According to r²SCAN+SOC, the (111) surface of USn3 in Pm-3m (7.9 Å film) (remark: not the ground state; doubtful) has a work function of 3.94 eV.
At the r²SCAN level, a neutral Cr vacancy in HfCrAl6 in P4/mmm (32-atom cell, from the pure elements) shows a defect formation energy of 1.60 eV.
At the GW (G0W0@r²SCAN) level, neutral Y on the Li site in scheelite LiYF4 (24-atom simulation cell) shows a computed widest gap near the Fermi level of 6.718 eV and a computed gap between filled and empty levels of 3.571 eV. Experimentally, undoped LiYF4 (I41/a) has an optical gap of 10.7 eV (single crystal, reflection spectra).
At the GGA-PBEsol level, the (010) surface of Au2Ag6Sb in Immm (17.4 Å film) shows a work function of 4.23 eV.
According to GGA-PBEsol, MgAg8In2 in C2/m has a volume of 17.6 Å³/atom.
According to BLYP, a substitutional F impurity at the O site in LiH2OCl in Pmma (1/8 substitution) (remark: doubtful: it includes the strain energy of another functional's geometry) has a substitution energy of 3.95 eV.
According to AM05, Fe substituting for Ti in TiCu2Al in Fm-3m (1 in 8) (remark: doubtful: it includes the strain energy of another functional's geometry) has a substitution energy of 1.49 eV.
According to revTPSS, the (110) surface of ZnMoO4 in P2/c (10.8 Å film) (remark: doubtful: it includes the strain energy of another functional's geometry) has a surface energy of 0.53 J/m2.
At the SG4 level, the Ti6MoCo5(010) surface in Cmmm (film 18.8 angstroms in thickness) (remark: doubtful: it includes the strain energy of another functional's geometry) shows a surface energy of 2.26 J/m2.
At the r²SCAN level, the Ba2MgF6(10-10) surface in P-3m1 (film 9.9 angstroms in thickness) shows a surface energy of 0.70 J/m2.
According to HSE, the monoclinic Na3ScF6(001) surface (film 16.2 angstroms in thickness) has a surface energy of 0.41 J/m2.
According to vdW-DF, a sheet of TaCo2Te3 in P21/m (2 layers) has a density of states within about 0.2 eV of the Fermi level of 0.653 states/eV per atom, a spin polarisation near the Fermi level of -46.89 % and a largest spin moment on one atom of 1.281 μB.
According to r²SCAN, the Ti2NbAl3(11-20) surface in P-3m1 (film 4.5 angstroms in thickness) has a work function of 4.11 eV.
At the DFT-LDA level, a substitutional Ga impurity at the Al site (site 1 of 2) in Co2NiCuAl4 in Amm2 (1/16 substitution) shows a density of states within about 0.4 eV of the Fermi level of 0.505 states/eV per atom.
According to M06-SX, a substitutional I impurity at the Te site (next to 1 Ag, 1 In and 2 Mn) in AgMnInTe3 in P1 (1/18 substitution) (remark: doubtful: the moment doesn't fit the electron count, so bands are partly filled on this k-mesh) has a computed widest gap near the Fermi level of 0.898 eV, a computed gap between filled and empty levels of 0.000 eV, a net spin moment of the cell of 0.500 μB and a largest spin moment on one atom of 4.537 μB.
At the r²SCAN level, a substitutional Al impurity at the Zn site (site 3 of 5) in Hg2Zn5Te7 in Cm (Al doping level: 10%) shows a lattice constant a of 14.72 Å, a lattice constant b of 4.413 Å, a lattice constant c of 13.36 Å, a mean distance from the doped site to its 4 nearest neighbours of 2.668 Å and a change in volume per atom of 1.510 %.
At the r²SCAN level, Sn substituting for Hf (6-fold site) in HfGeSiN4 in Cm (1 in 4) shows a lattice constant a of 10.17 Å, a lattice constant b of 5.892 Å, a lattice constant c of 6.014 Å, a mean distance from the doped site to its 6 nearest neighbours of 2.128 Å and a change in volume per atom of -2.702 %.
At the r²SCAN level, the (11-20) surface of BaHfAs2 in R-3m (4.0 Å film) shows a surface energy of 0.57 J/m2.
At the r²SCAN level, the Ba4Ag2O(010) surface in P21/m (film 11.7 angstroms in thickness) shows a surface energy of 0.38 J/m2.
According to PET-OMat-S (machine-learned potential), RhMnSe4 in P2/m (remark: doubtful: it includes the strain energy of another functional's geometry) has an energy of formation of -0.41 eV/atom.
According to MS-B86bl, a neutral F vacancy (2-fold site) in Ag3CuF8 in R-3m (24-atom cell) has a net spin moment of the cell of 0.924 μB and a largest spin moment on one atom of 0.990 μB.
According to GGA-PBEsol, the (010) surface of Pt3Ni4 in Immm (3.6 Å film) has a net moment of 0.57 μB/atom.
According to HISS, a neutral Cd vacancy in Mg2CdSn3O6 in Cm (48-atom cell) has a computed widest gap near the Fermi level of 1.998 eV and a computed gap between filled and empty levels of 0.978 eV.
At the r²SCAN level, a substitutional Te impurity at the I site in CsH2SI in P21/m (1/6 substitution) shows a lattice constant a of 5.622 Å, a lattice constant b of 10.70 Å, a lattice constant c of 5.811 Å, a mean distance from the doped site to its 2 nearest neighbours of 2.676 Å and a change in volume per atom of -0.119 %.
According to BEEF-vdW, the (001) surface of MgRuO4 in P2/c (7.6 Å film) (remark: doubtful: it includes the strain energy of another functional's geometry) has a surface energy of 1.00 J/m2.
According to r²SCAN+SOC, Rh3Cu4 in I4/mmm (remark: doubtful: it includes the strain energy of another functional's geometry) has an energy of formation of 0.05 eV/atom.
According to HSE06+D3, an ultrathin sheet of NbS2H in R3m (2L) has a computed band gap of 2.76 eV.
According to r²SCAN+D3(BJ), an ultrathin sheet of 4H-AgI in P63mc (3L) has a hole mass (harmonic mean over directions) of 0.556 m_e.
At the rev-vdW-DF2 level, Hf3Zr3S2Se10 in Cm shows a hole mass (harmonic mean over directions) of 0.299 m_e and an energy of mixing from Zr3SSe5 and Hf3SSe5 in the P31m structure of 0.586 meV/atom.
At the PET-MAD-S 1.6 (machine-learned potential) level, Fr2WBr6 in Fm-3m (remark: without LO-TO splitting) shows a top optical phonon of 205 cm-1.
According to rVV10, a substitutional Ta impurity at the W site (site 1 of 3) in WSe2 in P-6m2 (1/12 substitution) (remark: doubtful) has a net spin moment of the cell of 0.191 μB and a largest spin moment on one atom of 0.039 μB.
According to GGA-PBEsol, the AuIn8Bi2(100) surface in C2/m (film 8.5 angstroms in thickness) has a computed band gap of 0.00 eV.